Simulation summary

Crystal & Space group & Case & Method & Result & observed \\
\hline
CoAl & R-3m & - & PBEsol & a 2.682 angstrom; c 11.51 angstrom; density 5.970 g cm⁻³; ⟨d$_{NN}$⟩ 2.465 angstrom & CoAl (cubic, Pm-3m): density = 6.04 g/cm³ (theoretical density) \\
ordered Hf$_{0.5}$Zr$_{0.5}$O$_{2}$ & P$\bar{4}$m2, No. 115 & -1% isotropic strain within the (001) plane & PBE & atomic volume 11 Å3/atom & - \\
rock-salt ZrN & Fm-3m & - & PBEsol & elastic stiffness constant C$_{44}$ 127.2 GPa; ν (Hill average) 0.248; isotropic aggregate V$_{P}$ 8.127 km/s; transverse acoustic velocity v$_{T}$ in polycrystalline form 4.706 km/s; θ$_{D}$^el 683.4 K & C44 = 138 GPa (rock salt), Poisson's ratio = 0.25, Debye temperature = 515 K (calorimetric) \\
Na3AgS2 & Ibam & +1% biaxial strain in the (001) plane & r2SCAN & theoretical lowest direct band-gap energy E$_{dir}$ 2.930 eV & - \\
HfMo$_{3}$N$_{4}$ & P$\bar{3}$m1, No. 164 & (0001)-plane biaxial strain: -4.5%, cell clamped out of plane & r2SCAN & ⟨d$_{NN}$⟩ 2.131 angstrom; shortest bond length from N to its first coordination sphere 2.117 angstrom; first-shell N bond distance (max.) 2.202 angstrom & - \\
moschelite (HgI) & I4/mmm, No. 139 & - & rev-vdW-DF2 & hole effective mass (harmonic mean over directions) 0.547 m_e & - \\
Fe$_{2}$Ni$_{2}$O & Cmmm, No. 65 & +0.75% axial strain in the [001] direction & PBE & net magnetic moment μ 1.5 Bohr magnetons per atom & - \\
Ti$_{3}$Co$_{3}$GeSi$_{2}$ & P$\bar{6}$2m, No. 189 & - & LDA (VWN) & density of states within about 0.2 eV of the Fermi energy 0.753 states/eV per atom & - \\